Simulation summary

methylated amorphous SiO2 with 2.8 × 10¹⁴ Si-CH3/cm² and 1.4 × 10¹⁴ OH/cm² (SiOCH model), reaction O-H* + AlH3(NMe3) → O-AlH2(NMe3)* + H2 (AlH3(NMe3) = trihydrido(trimethylamine)aluminium) at a full inhibitor layer of (dimethylamino)trimethylsilane (bound by SiMe3(NMe2) + H* → SiC3H9* + C2H7N; 0.7 per nm²), at a gas pressure of 10 Pa, in a 1.45 nm² simulation cell by transition-state theory on rev-vdW-DF2//r²SCAN+rVV10 (remark: not checked against measurements; one patch of a glass that a learned potential made; the slab may have a lower form; with estimated vibrations) → log10 of the net turnover frequency in s⁻¹ at 150 °C, neglecting competing reactions -11.6, log10 of the net turnover frequency in s⁻¹ at 250 °C, neglecting competing reactions -9.5, log10 of the net turnover frequency in s⁻¹ at 350 °C, neglecting competing reactions -8.0
OH-terminated amorphous HfO2 (6.7 OH nm⁻²), reaction O-H* + Hf(NMe2)4 → O-Hf(NMe2)3* + HNMe2 (Hf(NMe2)4 = tetrakis(dimethylamido)hafnium) at a full inhibitor layer of butanoic acid (bound by nPrCOOH + OH* → C4H7O2* + H2O; 5.0 per nm²), supercell area of 1.19 nm² by ωB97M-V//r²SCAN+rVV10 (remark: not checked against measurements; from a constrained structure, not a true saddle; one patch of a glass that a learned potential made) → E_TS − E(separated reactants) 4.71 eV, surface reaction barrier starting from the adsorbed state 5.52 eV, shift of the transition-state energy by the inhibitor, inhibited less uninhibited surface, each at its best site 6.84 eV
Ru(10-10) (clean surface), reaction RuO4 → RuO3* + O*, supercell area of 0.92 nm² by optB88-vdW//r²SCAN+rVV10 (remark: r2SCAN+rVV10 missed its lab check on barriers; a higher saddle may lie on the way; its electronic state is in doubt; other bonds change too; r2SCAN+rVV10's magnetism here may be an artefact) → E_TS − E(separated reactants) -6.57 eV
W(110) (clean surface), reaction Hf(NMe2)4 → Hf(NMe2)3* + NMe2* (Hf(NMe2)4 = tetrakis(dimethylamido)hafnium) at a full inhibitor layer of (dimethylamino)dimethyl(octyl)silane (bound by SiMe2(nOct)(NMe2) → SiC11H26N* + CH3*; 1.3 per nm²), supercell area of 1.48 nm² by optB88-vdW//r²SCAN+rVV10 (remark: not checked against measurements; a product has no bond to the surface, and might desorb; includes a rearrangement of the surface; the inhibitors move aside, over an unknown barrier) → energy of the adsorbed products relative to the separated reactants -0.47 eV
clean TiN (100) facet, reaction HfCl4 → HfCl3* + Cl* at a full inhibitor layer of butanal (bound by butanal → C4H7O* + ½ H2; 5.6 per nm²), less one molecule per cell,, at a gas pressure of 10 Pa, in a 1.78 nm² simulation cell by transition-state theory on r²SCAN+rVV10 (remark: not checked against measurements; from a constrained structure, not a true saddle; other bonds change too; the top may be a constrained point on the way into the layer; with estimated vibrations) → lg(A/s⁻¹) for the forward reaction of the adsorbed reactant, T = 250 °C 12.0, log10 of the rate constant from the adsorbed state in s⁻¹ at 250 °C 6.1
Cu(111) (clean surface), reaction HfCl4 → HfCl3* + Cl* at a full inhibitor layer of CF3C2H4SH (bound by CF3C2H4SH → C3H4SF3* + ½ H2; 6.1 per nm²), at a gas pressure of 10 Pa, in a 1.48 nm² simulation cell by transition-state theory on optB88-vdW//r²SCAN+rVV10 (remark: not checked against measurements; a higher saddle may lie on the way; a surface atom is drawn up, over an unknown barrier; an unconfirmed saddle; with estimated vibrations) → log10 of the rate constant from the adsorbed state in s⁻¹ at 250 °C -16.3
bare cubic TaN(100), distorted, MoOF4 adsorbed, 1.54 nm² cell by r²SCAN+rVV10 (remark: not checked against measurements; a structure isn't fully relaxed; the ideal slab's distortion is peculiar to this cell) → adsorption energy of the intact molecule, negative when bound -6.56 eV
amorphous WO3 with an OH density of 4.1 nm⁻², as a model of native W oxide, tetrakis(dimethylamido)hafnium adsorbed on a full inhibitor layer of butylphosphonic acid (bound by BuPO3H2 + OH* → PC4H10O3* + H2O; 1.4 per nm²), at a gas pressure of 10 Pa, in a 1.46 nm² simulation cell by transition-state theory on HSE06-D3(BJ)//r²SCAN+rVV10 (remark: not checked against measurements; one patch of a glass that a learned potential made; with estimated vibrations) → log10(θ) at adsorption-desorption equilibrium for the intact molecule, 250 °C, reactions ignored -10.4
hydroxylated m-ZrO2(-111) with 4.5 bridging OH/nm², reaction Ru(acac)2(CO)2 → RuC12H14O6* (in which its C bonds to the surface's O; Ru(acac)2(CO)2 = bis(acetylacetonato)dicarbonylruthenium), supercell area of 1.33 nm² by rev-vdW-DF2//r²SCAN+rVV10 (remark: r2SCAN+rVV10 missed its lab check on barriers; the saddle may be that of another motion) → E_TS − E(separated reactants) 1.07 eV
amorphous MoO3 with 4.1 OH/nm² (model of the native oxide on Mo), reaction MoCp2H2 → MoH(C5H5)2* + H* (MoCp2H2 = bis(cyclopentadienyl)dihydridomolybdenum), at a gas pressure of 10 Pa, in a 1.46 nm² simulation cell by transition-state theory on rev-vdW-DF2//r²SCAN+rVV10 (remark: this method missed its lab check on sticking probabilities; one patch of a glass that a learned potential made; the path was followed in a higher electronic state; the product can fall back, so it assumes a further step that takes 1 s) → log10 of the net turnover frequency in s⁻¹ at 150 °C, neglecting competing reactions -9.4, log10 of the net turnover frequency in s⁻¹ at 250 °C, neglecting competing reactions -8.1, log10 of the net turnover frequency in s⁻¹ at 350 °C, neglecting competing reactions -9.1, log10 of the net turnover frequency in s⁻¹ at 450 °C, neglecting competing reactions -9.8
Mo(110) (clean surface), reaction [C7H5O2]* + MoCl5 → Cl* + [C7H5O2]MoCl4* at a full inhibitor layer of benzoic acid (bound by PhCOOH → C7H5O2* + ½ H2; 2.0 per nm²), supercell area of 1.54 nm² by r²SCAN+rVV10 (remark: not checked against measurements) → energy of the adsorbed products relative to the separated reactants -2.03 eV
OH-terminated amorphous Al2O3 (7.2 OH nm⁻²), reaction MoCl5 → MoCl4* + Cl* at a full inhibitor layer of octylphosphonic acid (bound by OctPO3H2 → OctPO3H2*; 4.5 per nm²), supercell area of 1.11 nm² by HSE06-D3(BJ)//r²SCAN+rVV10 (remark: not checked against measurements; from a constrained structure, not a true saddle; one patch of a glass that a learned potential made; the reference layer relaxed to a lower form; the slab has a lower form) → E_TS − E(separated reactants) 4.46 eV, surface reaction barrier starting from the adsorbed state 5.08 eV, shift of the transition-state energy by the inhibitor, inhibited less uninhibited surface, each at its best site 6.42 eV
H-terminated Si(110) (one H per top-layer Si atom), reaction Si-H* + MoOCl4 → Si-(MoOCl4·H)*, supercell area of 1.25 nm² by rev-vdW-DF2//r²SCAN+rVV10 (remark: not checked against measurements) → energy of the adsorbed products relative to the separated reactants -0.23 eV
amorphous Si3N4 with 4.3 NH2 and 4.3 NH per nm², reaction NH2* + APTES → C9H22NO3Si* + NH3 (APTES = (3-aminopropyl)triethoxysilane), 1.16 nm² cell, gas at 10 Pa by transition-state theory on ωB97M-V//r²SCAN+rVV10 (remark: r2SCAN+rVV10 missed its lab check on sticking probabilities; a higher saddle may lie on the way; crowded by its periodic images; its edge-sharing tetrahedra may be unusually reactive; one patch of a glass that a learned potential made; the slab has a lower form) → log10 of the rate constant from the adsorbed state in s⁻¹ at 250 °C -4.4
clean β-Mo2N-type tetragonal W2N(001), reaction Ru(tmm)(CO)3 → C7H5O3Ru* + H* (by C-H scission, on the surface's metal atoms; Ru(tmm)(CO)3 = tricarbonyl(trimethylenemethane)ruthenium), supercell area of 1.46 nm² by rev-vdW-DF2//r²SCAN+rVV10 (remark: r2SCAN+rVV10 missed its lab check on barriers; its electronic state is in doubt; the adsorbed molecule has a nearly broken bond; the slab has a lower form) → surface reaction barrier starting from the adsorbed state 0.58 eV
OH-terminated hexagonal La2O3(0001) at a coverage of 10.0 OH nm⁻², reaction O-H* + Ru(EtCp)2 → O-Ru(EtCp)* + EtCpH (Ru(EtCp)2 = bis(ethylcyclopentadienyl)ruthenium) at a full inhibitor layer of aniline (bound by aniline + OH* → C6H6N* + H2O; 3.3 per nm²), at a gas pressure of 10 Pa, in a 1.20 nm² simulation cell by transition-state theory on r²SCAN+rVV10 (remark: not checked against measurements; from a constrained structure, not a true saddle; the slab has a lower form; the surface has many forms, and lower ones may exist; with estimated vibrations) → lg(A/s⁻¹) for the forward reaction of the adsorbed reactant, T = 250 °C 12.8, log10 of the rate constant from the adsorbed state in s⁻¹ at 250 °C -41.6